Simulation summary

According to HSE06 on r2SCAN geometries, an O atom (bonded to 2 In and 1 Ga; 3.01 Å from the defect) at an O vacancy holding one H (charge +1; as H on metal; the missing O was bonded to 3 In; nearest metals In at 2.2 Å, In at 2.2 Å, In at 3.0 Å, Zn at 3.2 Å and In at 3.7 Å) in underdense amorphous InGaZnO4 of density 4.75 g/cm³ (remark: such values missed their lab check; a learned potential made the glass) has a ¹⁷O quadrupolar coupling constant C_Q of 5.21 MHz.